First-principles data

r²SCAN+rVV10 predicts that C13H11CuN3O5S (space group P1) has a 3d-projected electron count per Cu site in the occupied bands of 9.3, a copper 3d band centre (filled states only, valence band top at zero) of -2.12 eV, a 2p-projected electron count per C site in the occupied bands of 2.7, a carbon 2p band centre (filled states only, valence band top at zero) of -5.37 eV, a 2p-projected electron count per O site in the occupied bands of 4.6 and an oxygen 2p band centre (filled states only, valence band top at zero) of -3.88 eV.

DFT-r2SCAN gives Zr5Mg3 (space group Cmmm) a 4d-projected electron count per Zr site in the occupied bands of 3.4 and a band center ε_4d − E_F of occupied Zr states of -1.17 eV.

DFT-r2SCAN predicts that Zr4BN2 (space group Cmcm) has a 4d-projected electron count per Zr site in the occupied bands of 2.7, a band center ε_4d − E_F of occupied Zr states of -2.61 eV, a 2p-projected electron count per B site in the occupied bands of 2.6, a band center ε_2p − E_F of occupied B states of -2.14 eV, a 2p-projected electron count per N site in the occupied bands of 4.1 and a band center ε_2p − E_F of occupied N states of -4.85 eV.

r²SCAN+U predicts that V4Co3CaO12 (space group P1) has a 3d-projected electron count per Co site in the occupied bands of 7.2, a cobalt 3d band centre (filled states only, valence band top at zero) of -3.61 eV, a 3d-projected electron count per V site in the occupied bands of 2.9, a vanadium 3d band centre (filled states only, valence band top at zero) of -3.78 eV, a 2p-projected electron count per O site in the occupied bands of 5.0 and an oxygen 2p band centre (filled states only, valence band top at zero) of -4.15 eV.

DFT-r2SCAN predicts that BaLa2Sc2O7 (space group P42/mnm) has a 3d-projected electron count per Sc site in the occupied bands of 1.2, a scandium 3d band centre (filled states only, valence band top at zero) of -2.05 eV, a 2p-projected electron count per O site in the occupied bands of 5.0 and an oxygen 2p band centre (filled states only, valence band top at zero) of -1.43 eV.

DFT-r2SCAN predicts that PtRbSi (space group Cmce) has a 4p-projected electron count per Rb site in the occupied bands of 6.0, a band center ε_4p − E_F of occupied Rb states of -12.01 eV, a 5d-projected electron count per Pt site in the occupied bands of 9.1, a band center ε_5d − E_F of occupied Pt states of -3.67 eV, a 3p-projected electron count per Si site in the occupied bands of 3.0 and a band center ε_3p − E_F of occupied Si states of -2.81 eV.

DFT-r2SCAN predicts that PdNiHf2 (space group C2/m) has a 5d-projected electron count per Hf site in the occupied bands of 3.0, a band center ε_5d − E_F of occupied Hf states of -2.55 eV, a 3d-projected electron count per Ni site in the occupied bands of 8.7, a band center ε_3d − E_F of occupied Ni states of -2.65 eV, a 4d-projected electron count per Pd site in the occupied bands of 9.2 and a band center ε_4d − E_F of occupied Pd states of -4.12 eV.

DFT-r2SCAN predicts that zinc(II) fluoride (space group Pa-3) has a 3d-projected electron count per Zn site in the occupied bands of 10, a zinc 3d band centre (filled states only, valence band top at zero) of -2.90 eV, a 2p-projected electron count per F site in the occupied bands of 5.8 and a fluorine 2p band centre (filled states only, valence band top at zero) of -2.68 eV.